Computed values

KCeFeS3 in Cmcm / r²SCAN+rVV10 / formation energy from the elements: -1.6 eV/atom
AgPb2IrO6 in R3 / DFT-HSE06 / calculated Eg: 0.4 eV
AgPtTeO6 in C2/c / DFT-r2SCAN / G: 41.1 GPa / Young's modulus E: 110 GPa / Poisson coefficient: 0.33 / density: 7.73 g/cm³ / incompressibility K: 91.2 GPa / universal anisotropy index A^U: 2.3
Mg6IrAg2 in P-3m1 / DFT-r2SCAN / interband ε2 at 0.5 eV: 58 / interband ε2 at 0.75 eV: 58 / interband ε2 at 1 eV: 28 / interband ε2 at 1.25 eV: 24 / interband ε2 at 1.5 eV: 26 / interband ε2 at 2 eV: 18